crystal & case & method & remark & result \\
\hline
amorphous Al2O3 film surface with an areal OH density of 7.2/nm² & MoO2Cl2 adsorbed on a full inhibitor layer of hexanethiol (bound by HexSH + OH* → C6H13S* + H2O; 4.5 per nm²), lateral cell area 1.11 nm², under 10 Pa of gas & transition-state theory on optB88-vdW//r2SCAN+rVV10 & not checked against measurements; one patch of a glass that a learned potential made; the slab has a lower form; with estimated vibrations & log10 of the equilibrium fractional coverage by the intact molecule, ignoring reactions (400 °C) -10.5 \\
Cu(111) (clean surface) & H2O adsorbed on a full inhibitor layer of butylphosphonic acid (bound by BuPO3H2 → PC4H10O3* + ½ H2; 5.4 per nm²), lateral cell area 1.48 nm², under 10 Pa of gas & transition-state theory on rev-vdW-DF2//r2SCAN+rVV10 & r2SCAN+rVV10 missed its lab check on layers' densities and losses; includes a rearrangement of the surface & log10 of the equilibrium fractional coverage by the intact molecule, ignoring reactions (250 °C) -13.9 \\
amorphous SiO2 film surface with an areal OH density of 4.1/nm² & Mo(CO)6 adsorbed on a full inhibitor layer of butylphosphonic acid (bound by BuPO3H2 + OH* → PC4H10O3* + H2O; 3.4 per nm²), lateral cell area 1.45 nm², under 10 Pa of gas & transition-state theory on r2SCAN+rVV10 & not checked against measurements; one patch of a glass that a learned potential made; the slab has a lower form; with estimated vibrations & log10 of the equilibrium fractional coverage by the intact molecule, ignoring reactions (250 °C) -6.5 \\
W(110) (clean surface) & (cyclopentadienyl)tris(dimethylamido)hafnium adsorbed on a full inhibitor layer of benzaldehyde (bound by benzaldehyde → C7H5O* + ½ H2; 2.0 per nm²), less one molecule per cell,, lateral cell area 1.48 nm², under 10 Pa of gas & transition-state theory on r2SCAN+rVV10 & not checked against measurements; with estimated vibrations & log10 of the equilibrium fractional coverage by the intact molecule, ignoring reactions (250 °C) 0.0 \\
amorphous Si3N4 with 4.3 NH2 and 4.3 NH per nm² & tricarbonyl(cycloheptatriene)molybdenum adsorbed on a full inhibitor layer of acetic acid (bound by AcOH + NH2* → C2H3O2* + NH3; 4.3 per nm²), 1.16 nm² cell, gas at 10 Pa & transition-state theory on r2SCAN+rVV10 & not checked against measurements; one patch of a glass that a learned potential made; the slab has a lower form; with estimated vibrations & log10 of the equilibrium fractional coverage by the intact molecule, ignoring reactions (250 °C) -6.4 \\
Mo(110) (clean surface) & Mo(CO)6 adsorbed on a full inhibitor layer of (dimethylamino)trimethylsilane (bound by SiMe3(NMe2) → SiC5H14N* + ½ H2; 2.0 per nm²), lateral cell area 1.54 nm², under 10 Pa of gas & transition-state theory on r2SCAN+rVV10 & not checked against measurements; it binds more strongly between the inhibitors; its electronic state is in doubt; with estimated vibrations & log10 of the equilibrium fractional coverage by the intact molecule, ignoring reactions (250 °C) -10.2 \\
amorphous HfO2 with 6.7 OH per nm² & bis(ethylcyclopentadienyl)ruthenium adsorbed on a full inhibitor layer of ethanol (bound by EtOH + OH* → C2H5O* + H2O; 5.9 per nm²), 1.19 nm² cell, gas at 10 Pa & transition-state theory on ωB97M-V//r2SCAN+rVV10 & not checked against measurements; one patch of a glass that a learned potential made; with estimated vibrations & log10 of the equilibrium fractional coverage by the intact molecule, ignoring reactions (250 °C) -6.4 \\
pristine (100) surface of TiN & tetrakis(dimethylamido)hafnium adsorbed on a full inhibitor layer of butylphosphonic acid (bound by BuPO3H2 → PC4H10O3* + ½ H2; 5.6 per nm²), less one molecule per cell,, lateral cell area 1.78 nm², under 10 Pa of gas & transition-state theory on optB88-vdW//r2SCAN+rVV10 & not checked against measurements; with estimated vibrations & log10 of the equilibrium fractional coverage by the intact molecule, ignoring reactions (250 °C) -8.3 \\